NaMg7V2O9F (P4/mmm)
functional: r2SCAN
bulk modulus B0: 150 GPa